Simulation summary

PET-OMAD-S (machine-learned potential) gives the (11-20) surface of In2CN in R-3m (6.7 Å film) a γ_surf of 1.35 J/m^2.